Computed values

the reaction acac* → CH3C(O)CHC(CH2)O* + H* on Ru(0001), acac: acetylacetonate by harmonic transition-state theory on RPBE//rev-vdW-DF2 => log10 of the forward rate constant in s⁻¹ at 200 °C 11.0, log10 of the forward rate constant in s⁻¹ at 300 °C 11.4, log10 of the forward rate constant in s⁻¹ at 400 °C 11.7, log10 of the reverse rate constant in s⁻¹ at 300 °C, per site at unit coverages 6.7
AlBr2(ads) → AlBr(ads) + Br(ads) on the Mo(111) surface by harmonic transition-state theory on rev-vdW-DF2 (remark: this method missed its lab check on barriers) => log10 of the forward rate constant in s⁻¹ at 200 °C 11.4, log10 of the forward rate constant in s⁻¹ at 300 °C 11.5, log10 of the forward rate constant in s⁻¹ at 400 °C 11.6, log10 of the reverse rate constant in s⁻¹ at 300 °C, per site at unit coverages 7.2